When Li2C6H4O8S2·2H2O (P-1) is calculated with r²SCAN+rVV10 and r²SCAN, the strongest Raman line is 1080 cm-1, the strongest Raman line percent of area is 17, the strongest Raman line efficiency is 110 ×10⁻⁹ per cm per sr, the total Raman efficiency is 620 ×10⁻⁹ per cm per sr and the mean electronic permittivity is 2.64. When AgMgGaTe3 (Cm) is calculated with r²SCAN + SOC (remark: The undoped crystal's own electrons and holes change the coefficient by 10 μV/K or more up to 10¹⁸ per cm³ at 600 K and up to 10¹⁹ at 900 K, and the second set's often at heavier doping and lower temperature too. Those values, of which some even have their sign reversed, hang on the gap, and on giving electrons and holes the same relaxation time. r2SCAN usually makes a gap too narrow. HSE06 gives these bands a gap of 0.97 eV), the undoped conductivity over relaxation time (third, 300 K) is 1.1e-05 ×10¹⁸ per Ω m s, the undoped conductivity over relaxation time (third, 600 K) is 0.0084 ×10¹⁸ per Ω m s and the undoped conductivity over relaxation time (third, 900 K) is 0.086 ×10¹⁸ per Ω m s. When SrS3 (P-421m) is calculated with r2SCAN, the elastic constant (C11) is 75.1 GPa, the elastic constant (C12) is 44.4 GPa, the elastic constant (C13) is 18.9 GPa, the elastic constant (C33) is 74.3 GPa, the elastic constant (C44) is 22.4 GPa and the elastic constant (C66) is 44.5 GPa. When orthorhombic SmCrO3 (at T = 600 K) is calculated with r²SCAN+U, the lattice thermal conductivity within one 100 nm grain (a) is 3.1 W/(m K), the lattice thermal conductivity within one 100 nm grain (b) is 3.2 W/(m K) and the lattice thermal conductivity within one 100 nm grain (c) is 3.1 W/(m K). When AgAu2O4 (No. 88) (at T = 600 K) is calculated with r2SCAN, the cubic forces at classical thermal displacements percent of harmonic is 20, the four phonon percent of heat carrying phonons scattering is 11 and the tunnelling percent of conductivity is 5. When holes in the valence band of orthorhombic GeS (No. 62) is calculated with r²SCAN + SOC, the Seebeck coefficient at 300 K (doping 1e+18 per cm³) is 518 μV/K, the Seebeck coefficient at 300 K (doping 1e+19 per cm³) is 322 μV/K, the Seebeck coefficient at 300 K (doping 1e+20 per cm³) is 143 μV/K and the Seebeck coefficient at 300 K (doping 1e+21 per cm³) is 67 μV/K. We ran PBEsol + SOC on Cu3Au-type VIr3 and found that its resistivity rise at 300 K is 0.37 % per K, its resistivity at 77 K is 1.8 μΩ cm, its resistivity of 8nm wire along best of three axes at 300 K is 27 μΩ cm, its current weighted mean free path at 300 K is 9.1 nm, its Drude lifetime at 300 K is 13 fs and its electronic thermal conductivity by Wiedemann Franz at 300 K is 56 W/(m K). We ran r2SCAN on NdGa3(BO3)4 (R32) (at 600 K) and found that its lattice thermal conductivity is 2.7 W/(m K), its isotopically pure lattice thermal conductivity is 2.7 W/(m K), its lattice thermal conductivity in 100 nm grains is 2.5 W/(m K), its lattice thermal diffusivity is 0.76 mm²/s, its isochoric heat capacity is 3.57 MJ/(m³ K) and its heat capacity weighted anharmonic linewidth percent of frequency is 3.9. We ran r2SCAN on Gd3CCl3 (No. 214) and found that its mean phonon frequency (Gd) is 114 cm-1, its mean phonon frequency (C) is 363 cm-1 and its mean phonon frequency (Cl) is 182 cm-1. We ran HSE06 + SOC on holes in the valence band of ZrSnF6 (No. 225) and found that its highest power factor over relaxation time (300 K) is 14 ×10¹⁰ W/(m K² s), its highest power factor over relaxation time (600 K) is 34 ×10¹⁰ W/(m K² s) and its highest power factor over relaxation time (900 K) is 48 ×10¹⁰ W/(m K² s). When AuCrS4 (P2/m) (at 300 K) is calculated with r2SCAN, the lattice thermal conductivity (a) is 10 W/(m K), the lattice thermal conductivity (b) is 46 W/(m K) and the lattice thermal conductivity (c) is 13 W/(m K). We ran r²SCAN and r²SCAN+rVV10 on AgCu2NbSe4 (No. 111) and found that its refractive indices for light polarised (across c) is 2.614 and its refractive indices for light polarised (along c) is 2.469. We ran r²SCAN + SOC on holes in the valence band of YZrF7 (No. 4) (remark: The holes are so heavy that they may hop rather than move in bands, which the calculation assumes) and found that its highest power factor over relaxation time (300 K) is 3.4 ×10¹⁰ W/(m K² s), its highest power factor over relaxation time (600 K) is 3.1 ×10¹⁰ W/(m K² s) and its highest power factor over relaxation time (900 K) is 3.5 ×10¹⁰ W/(m K² s). When Ca5Ge3O11 (No. 2) is calculated with r2SCAN, the highest polar longitudinal frequency is 849 cm-1. When MnTi2O5 (No. 63) is calculated with r²SCAN+U, the isochoric specific heat at 298 K is 0.655 J/(g K). When MgGa2Te4 (No. 111) (at T = 300 K) is calculated with r²SCAN+rVV10, the frequency below which heat is carried (50%) is 36 cm-1 and the frequency below which heat is carried (90%) is 77 cm-1.